DFT results

Calculations on Tl2ZnSiTe4 in I-42m (temperature: 600, bands: hse06, carriers: holes, doping: 19) with strained cells' levels (r2SCAN, without spin-orbit coupling) yield a DP constant for holes of 2.5 eV.
With strained cells' levels (r2SCAN, without spin-orbit coupling), we obtain for Sn4Se3S in Pm (temperature: 600, bands: hse06, carriers: holes, doping: 19) a DP constant for holes of 3.9 eV.